According to r2SCAN+rVV10, the reaction N2H4 → NHNH2* + H* (dissociative adsorption) on bare wurtzite ZnO(10-10) (1.34 nm² cell) has a q_B(reacting Zn, TS) of 1.27 e, a q_B(reacting O, TS) of -1.29 e, a q_B(reacting N, TS) of -0.84 e and a q_B(reacting H, TS) of 0.56 e.